Calculated properties

V_O + H + F near the a-SiO₂/a-InGaZnO₄ interface (model 2), in the amorphous InGaZnO₄, 1.2 Å away from interface 1
functional: HSE06
remark: one site in one model; shallow levels aren't counted
equilibrium charge state over the entire bandgap of amorphous InGaZnO₄: 2 e

W on Ga's site near the interface of amorphous Al2O3 on amorphous InGaZnO4, 0.5 Å into the amorphous InGaZnO4 from interface 1
functional: HSE06
remark: one site in one model; shallow levels aren't counted; includes a wider rearrangement of the stack
equilibrium charge state over the entire bandgap of amorphous InGaZnO₄: 3 e